First-principles data

TiV₃N₄ (Pm-3m) / PBEsol+SOC (remark: doubtful: it includes the strain energy of another functional's geometry) / formation energy referenced to the Fm-3m phases of TiN and VN: 3.913 meV per atom